Simulation summary

Crystal & Case & Functional & Remark & Defect level (+5/+4) above EV of a-InGa3Zn2O8 [eV] \\
\hline
V_O–N complex near the a-Al2O3/a-InGa3Zn2O8 interface & distance from interface 1 into the amorphous InGa3Zn2O8: 1.1 Å & HISS & one site in one model; the passivant doesn't stay bonded at the defect; includes a wider rearrangement of the stack; an unsure charge correction; its depth differs with its charge; the same calculation in HSE06 missed its lab check & 1.73 \\